Formula & Functional & Remark & Thermodynamic energy threshold E_thr at 0 K [eV] \\
\hline
the gas-phase dissociative electron attachment e⁻ + SnMe2(SiH3) → SnMe(SiH3)⁻ + CH3 & ωB97M-V//ωB97X-D3(BJ) & not checked against measurements & 0.47 \\
gas-phase dissociative ionization e⁻ + YCp → Y⁺ + Cp + 2 e⁻ & ωB97M-V//ωB97X-D3(BJ) & not checked against measurements; a ground state's spin is unsure; spin-contaminated & 10.22 \\
gas-phase dissociative electron attachment e⁻ + GaMe(OtBu) → Ga(OtBu) + CH3⁻ & r²SCAN-D4//ωB97X-D3(BJ) & not checked against measurements & 1.05 \\
gas-phase dissociative electron attachment e⁻ + TaCl3(NEtMe) → TaCl2(NEtMe)⁻ + Cl & B2GP-PLYP-D3(BJ)//ωB97X-D3(BJ) & not checked against measurements; a ground state's spin is unsure & 3.85 \\